We ran N12 on the point defect Lu<sub>Gd</sub> in tetragonal VGdO<sub>4</sub> in I4<sub>1</sub>/amd (1 of 6 replaced) (remark: doubtful: it includes the strain energy of another functional's geometry) and found that its substitution energy is 0.13 eV.

We ran mBEEF on the point defect Au<sub>Rh</sub> in tetragonal Pt<sub>3</sub>Rh in I4/mmm (1 of 8 replaced) (remark: doubtful: it includes the strain energy of another functional's geometry) and found that its substitution energy is 0.58 eV.